Formula & Symmetry & Method & Cohesive energy [eV per atom] & expt. \\
\hline
rhombohedral SeZn & R$\bar{3}$m & AFQMC & 2.745 & SeZn (F-43m): cohesive energy 119.2 kcal/mol (atomization energy per formula unit) \\
monoclinic Se$_{2}$Sr & C2/c & AFQMC & 3.848 & - \\
monoclinic I$_{2}$SSr$_{2}$ & C2/m & AFQMC & 3.975 & - \\
orthorhombic N$_{2}$SiSn & Ima2 & AFQMC & 5.038 & - \\